Simulation summary

| compound | symmetry | theory | result |
|---|---|---|---|
| AsMnO4 | C2/c | r2SCAN+U | largest atomic moment 3.32 μB; magnetisation 0.66 T; lead of parallel spins over the best other order 3 meV per magnetic atom |
| Gd2LuNi3Pb3 | Amm2 | r²SCAN | density 11.46 g/cm³; energy above competing phases 48 meV/atom; cohesive energy 4.31 eV/atom; states at Fermi level 0.44 per eV per atom |
| LuCuSe2 | P-4n2 | r2SCAN+D4 | magnetic moment 0.00 μB per atom |
| OsSc2 | I4/mmm | r²SCAN | magnetic moment 0.00 μB per atom |